Task: estimate the ωB97M-V//ωB97X-D3(BJ) result for FeBr(CO)₃ → Fe(CO)₃ + Br (gas phase) (remark: not checked against measurements; a ground state's spin is unsure).
Answer: 0 K bond dissociation energy 3.07 eV